Calculations on perovskite SrTiO3 with 1 Ba for Sr in 4 formula units ((110) film clamped to the lattice of SrRuO3, space group Pm) with PBEsol (remark: not checked against measurements; functionals give different space groups; for one orientation of the dopants) yield an energy cost of straining the stress-free cell of 1.7 meV per formula unit, an average biaxial stress (+ tensile, − compressive) of -1.3 GPa and an applied biaxial strain (positive for tension) of -0.45 %. Calculations on a parallel bilayer of BN midway between Ab Bc and Ab Ca stacking (εxx = εyy = +2%, atomic planes listed from the bottom, A/B/C for anions and a/b/c for cations) with LDA (remark: not checked against measurements) yield an energy relative to Ab Bc stacking of 5.14 meV per unit cell and a vertical distance between the nearest atomic planes of adjacent layers of 3.271 Å. Calculations on Cl abstraction from adsorbed cyclo[CH(SiCl3)CHCHCHCH] giving adsorbed cyclo[CH(SiCl2)CHCHCHCH] and adsorbed Cl on Ni-terminated δ-Ni2Si(100) (b < a < c setting) with rev-vdW-DF2 (remark: this method missed its lab check; the barrier may be too low, as DFT didn't follow the whole path) yield a forward activation barrier from the adsorbed reactant of 1.22 eV and a TS energy vs. gas-phase reactant of -0.99 eV. Calculations on a T-phase (P42/nmc) ZrO2 (101) film with 5 layers of metal ions and vacuum on both sides (indices for (a, b, c) = (3.6, 3.6, 5.2) Å, 6 H2O(ads) per 45 Å² on each side) with LDA on r²SCAN+rVV10 geometries (remark: the same calculation in r2SCAN+rVV10 missed its lab check) yield a specific surface energy (mean of both faces, relative to the crystal and free H2O at 0 K) of -1.4 J m⁻² and a ΔE_ads per H2O vs. the bare slab (exothermic if negative) of -1.349 eV. With optB88-vdW//rev-vdW-DF2, we obtain for the reaction H2* → 2 H* on Al/Sc-terminated Al3Sc(111) precovered with 13.8 Al per nm² (in-plane cell area 1.16 nm²) (remark: the same calculation in rev-vdW-DF2 missed its lab check on clean surfaces' barriers; only an estimate, as no saddle converged) a forward activation barrier from the adsorbed reactant of 0.73 eV, a reverse reaction barrier with respect to separately adsorbed products of 0.56 eV and a TS energy vs. gas-phase reactant of 0.67 eV. Calculations on the reaction O-H* + P(NMe2)3 → O-P(NMe2)2* + HNMe2 (first ligand exchange) on α-cristobalite SiO2(101) with 4.9 single Si-OH groups per nm² (A = 1.63 nm² per surface cell) with ωB97M-V//r²SCAN+rVV10 (remark: not checked against measurements) yield a binding energy before reaction (negative if bound) of -0.92 eV, an E(separated products) − E(separated reactants) of -0.86 eV, a ΔE_rxn from the separated reactants to the separated products, at the most favourable site found of -1.00 eV, an energy change from separated reactants to products still adsorbed on the surface of -1.05 eV and a desorption energy of the gaseous product of 0.18 eV. With r²SCAN, we obtain for a Ga atom (bonded to 4 O; 2.35 Å from the defect) at an O vacancy holding two H (charge +2; as one H on metal and a hydroxyl; the missing O was bonded to 3 Ga; nearest metals Ga at 1.6 Å, Ga at 2.1 Å, Ga at 2.7 Å, Ga at 2.9 Å and In at 3.4 Å) in non-crystalline InGaZnO4 formed by cooling at 3 kelvin per picosecond (remark: not checked against measurements; a learned potential made the glass; includes a lasting rearrangement of the glass; without the cell's charged background, about 0.2 eV higher per unit of positive charge; with the core hole its sign may differ) an initial-state chemical shift of the Ga 1s binding energy from its mean in the defect-free film of 0.03 eV and a Ga 1s binding energy shift in the initial-state approximation, relative to the same atom without the defect of -0.03 eV. Calculations on the reaction O-H* + MoF6 → O-MoF5* + HF at a full inhibitor layer of butylphosphonic acid (bound by BuPO3H2 + OH* → PC4H10O3* + H2O; 5.4 per nm²) on amorphous Al2O3 surface bearing 7.2 OH groups per nm² (1.11 nm² periodic slab, gas held at 10 Pa) with transition-state theory on HSE06-D3(BJ)//r²SCAN+rVV10 (remark: not checked against measurements; from a constrained structure, not a true saddle; one patch of a glass that a learned potential made; the reference layer relaxed to a lower form; the slab has a lower form; with estimated vibrations) yield a lg(k/s⁻¹) for the reaction starting from the adsorbed state, 400 °C of -30.0.